| compound | case | theory | remark | result |
|---|---|---|---|---|
| H3PO4(aq) + SiH(OSiH3)3(aq) → Si(OSiH3)3(OP(O)(OH)2)(aq) + H2(aq) | solutes in molecular (undissociated) form, 1 M in pure water, implicit solvation only | ωB97M-V/C-PCM//B3LYP-D4 | checked against only a few measurements | Gibbs energy of reaction at 25 °C -82.4 kJ/mol |
| reaction HBr + Ga(OH)2(PH2)(H2O) → PH3 + GaBr(OH)2(H2O) in aqueous solution | solutes in molecular (undissociated) form, 1 M in pure water, implicit solvation only | ωB97M-V/C-PCM//B3LYP-D4 | checked against only a few measurements | Gibbs energy of reaction at 25 °C -90.8 kJ/mol |
| aqueous-phase reaction of Zn(OH)(OGa(OH)2(H2O))(H2O)2 with H2O2 to give Ga(OH)2(OOH)(H2O) and Zn(OH)2(H2O)2 | solutes in molecular (undissociated) form, 1 M in pure water, implicit solvation only | ωB97M-V/C-PCM//B3LYP-D4 | checked against only a few measurements | Gibbs energy of reaction at 25 °C 96.6 kJ/mol |
| reaction H2O + Ge(OH)3(SiH3) → Ge(OH)4 + SiH4 in aqueous solution | solutes in molecular (undissociated) form, 1 M in pure water, implicit solvation only | ωB97M-V/SMD//B3LYP-D4 | checked against only a few measurements | Gibbs energy of reaction at 25 °C -31.9 kJ/mol; electronic energy of reaction -16.1 kJ/mol |
| aqueous reaction H4F2O3Si3 (SMILES F[Si]1(F)O[SiH2]O[SiH2]O1) + H2O → SiF2(OH)(OSiH2OSiH2OH) | solutes in molecular (undissociated) form, 1 M in pure water, implicit solvation only | ωB97M-V/C-PCM//B3LYP-D4 | checked against only a few measurements | Gibbs energy of reaction at 25 °C 2.7 kJ/mol |
| the aqueous reaction HF + Si(SiH3)3(SiH2OH) → SiH2F(OH) + SiH(SiH3)3 | undissociated molecules at 1 mol/L in pure water, no explicit solvent | LC-ωPBE-D3(BJ)/SMD//B3LYP-D4 | checked against only a few measurements; the continuum hydrates HF too weakly | Gibbs energy of reaction at 25 °C -121.6 kJ/mol |
| the aqueous reaction H2O2 + H16Si10 (SMILES [SiH2]1[SiH]2[SiH2][SiH]3[SiH2][SiH]1[SiH2][SiH]([SiH2]2)[SiH2]3) → H2O + H16OSi10 (SMILES O[Si]12[SiH2][SiH]3[SiH2][SiH]([SiH2][SiH]([SiH2]3)[SiH2]1)[SiH2]2) | undissociated molecules at 1 mol/L in pure water, no explicit solvent | LC-ωPBE-D3(BJ)/SMD//B3LYP-D4 | checked against only a few measurements | Gibbs energy of reaction at 25 °C -395.0 kJ/mol |
| reaction SiF(GeH3)3 + H2O2 → SiF(GeH3)2(OGeH3) + H2O in aqueous solution | solutes in molecular (undissociated) form, 1 M in pure water, implicit solvation only | LC-ωPBE-D3(BJ)/SMD//B3LYP-D4 | checked against only a few measurements | Gibbs energy of reaction at 25 °C -442.1 kJ/mol |
| CH3COOH(aq) + SiF(OH)2(OSiH3)(aq) → SiF(OH)2(OC(O)(CH3))(aq) + SiH3(OH)(aq) | solutes in molecular (undissociated) form, 1 M in pure water, implicit solvation only | LC-ωPBE-D3(BJ)/SMD//B3LYP-D4 | checked against only a few measurements | Gibbs energy of reaction at 25 °C 34.2 kJ/mol |
| aqueous reaction HOOCCOOH + Zn(OH)(OGa(OH)2(H2O))(H2O)2 → Ga(OH)2(OC(O)(C(O)(OH)))(H2O) + Zn(OH)2(H2O)2 | solutes in molecular (undissociated) form, 1 M in pure water, implicit solvation only | DLPNO-CCSD(T)/CBS//B3LYP-D4 plus ωB97M-V/SMD solvation | checked against only a few measurements | Gibbs energy of reaction at 25 °C 38.5 kJ/mol |
| reaction H2O2 + SiH2(OH)(SiH2F) → H2O + SiH2(OH)(OSiH2F) in aqueous solution | solutes in molecular (undissociated) form, 1 M in pure water, implicit solvation only | DLPNO-CCSD(T)/CBS//B3LYP-D4 plus ωB97M-V/SMD solvation | checked against only a few measurements | Gibbs energy of reaction at 25 °C -581.4 kJ/mol |
| aqueous reaction CH3COOH + Ga(OH)2(OGa(OH)2(H2O))(H2O) → Ga(OH)2(OC(O)(CH3))(H2O) + Ga(OH)3(H2O) | solutes in molecular (undissociated) form, 1 M in pure water, implicit solvation only | ωB97M-V/C-PCM//B3LYP-D4 | checked against only a few measurements | Gibbs energy of reaction at 25 °C 27.3 kJ/mol |
| the aqueous reaction Si(OH)3(CH3) + H3PO4 → Si(OH)2(CH3)(OP(O)(OH)2) + H2O | undissociated molecules at 1 mol/L in pure water, no explicit solvent | DLPNO-CCSD(T)/CBS//B3LYP-D4 plus ωB97M-V/SMD solvation | checked against only a few measurements | Gibbs energy of reaction at 25 °C -1.1 kJ/mol |
| the aqueous reaction H2O + Ge(SiH3)(OSiH3)3 → Ge(OH)(OSiH3)3 + SiH4 | undissociated molecules at 1 mol/L in pure water, no explicit solvent | LC-ωPBE-D3(BJ)/SMD//B3LYP-D4 | checked against only a few measurements | Gibbs energy of reaction at 25 °C -16.3 kJ/mol |
| aqueous-phase reaction of Al(OH)2(OAlF(OH)(H2O))(H2O) with H2O to give AlF(OH)2(H2O) and Al(OH)3(H2O) | solutes in molecular (undissociated) form, 1 M in pure water, implicit solvation only | DLPNO-CCSD(T)/CBS//B3LYP-D4 plus ωB97M-V/SMD solvation | checked against only a few measurements | Gibbs energy of reaction at 25 °C 36.4 kJ/mol |
| step Si(NH2)3(N(CH3)(SiH3)) + H2O → SiH3(NHCH3) + Si(OH)(NH2)3 in aqueous medium | solutes in molecular (undissociated) form, 1 M in pure water, implicit solvation only | ωB97M-V/C-PCM//B3LYP-D4 | checked against only a few measurements | Gibbs energy of reaction at 25 °C -50.6 kJ/mol |
| reaction W(O)2(OH)(OW(O)2(OH)) + H2O = 2 W(O)2(OH)2 in aqueous medium | solutes in molecular (undissociated) form, 1 M in pure water, implicit solvation only | PBE0-D3(BJ)/SMD//B3LYP-D4 | checked against only a few measurements | Gibbs energy of reaction at 25 °C 3.6 kJ/mol |
| reaction of Ti(OH)3(NHTi(OH)3) with H3PO4 in water to give Ti(OH)3(OP(O)(OH)2) and Ti(OH)3(NH2) | solutes in molecular (undissociated) form, 1 M in pure water, implicit solvation only | r2SCAN-D4/SMD//B3LYP-D4 | checked against only a few measurements | Gibbs energy of reaction at 25 °C -88.6 kJ/mol |
| CH3COOH(aq) + Si(NH2)4(aq) → Si(NH2)3(OC(O)(CH3))(aq) + NH3(aq) | solutes in molecular (undissociated) form, 1 M in pure water, implicit solvation only | PBE0-D3(BJ)/SMD//B3LYP-D4 | checked against only a few measurements | Gibbs energy of reaction at 25 °C -35.1 kJ/mol |
| aqueous-phase reaction of Y(OH)2(OHf(OH)3)(H2O) with H2O to give Hf(OH)4 and Y(OH)3(H2O) | solutes in molecular (undissociated) form, 1 M in pure water, implicit solvation only | DLPNO-CCSD(T)/CBS//B3LYP-D4 plus ωB97M-V/SMD solvation | checked against only a few measurements | Gibbs energy of reaction at 25 °C 18.9 kJ/mol |
| aqueous reaction H2O + [BF(OH)2(OSiH3)]⁻ → [BF(OH)3]⁻ + SiH3(OH) | solutes in molecular (undissociated) form, 1 M in pure water, implicit solvation only | LC-ωPBE-D3(BJ)/SMD//B3LYP-D4 | checked against only a few measurements | Gibbs energy of reaction at 25 °C 6.5 kJ/mol |
| aqueous reaction H2SO4 + Si(OH)3(OSiF(OH)2) → SiF(OH)2(OS(O)2(OH)) + Si(OH)4 | solutes in molecular (undissociated) form, 1 M in pure water, implicit solvation only | DLPNO-CCSD(T)/CBS//B3LYP-D4 plus ωB97M-V/SMD solvation | checked against only a few measurements | Gibbs energy of reaction at 25 °C 28.1 kJ/mol |
| reaction Si(OH)2(OSiH3)(CH2CH2CH3) + H2O → Si(OH)3(CH2CH2CH3) + SiH3(OH) in aqueous solution | solutes in molecular (undissociated) form, 1 M in pure water, implicit solvation only | ωB97M-V/SMD//B3LYP-D4 | checked against only a few measurements | Gibbs energy of reaction at 25 °C 6.8 kJ/mol; electronic energy of reaction 20.9 kJ/mol |
| reaction Hf(OH)3(OHf(OH)3) + H2O = 2 Hf(OH)4 in aqueous medium | solutes in molecular (undissociated) form, 1 M in pure water, implicit solvation only | LC-ωPBE-D3(BJ)/SMD//B3LYP-D4 | checked against only a few measurements | Gibbs energy of reaction at 25 °C 4.1 kJ/mol |